| formula | space group | system | theory | strain energy per atom [meV atom⁻¹] | uniaxial stress (tension positive) [GPa] |
|---|---|---|---|---|---|
| rock salt ScN | Fm-3m, no. 225 | +2% uniaxial strain along [001] | MACE-MPA-0+D3(BJ) (machine-learned potential) | 5.114 | 7.054 |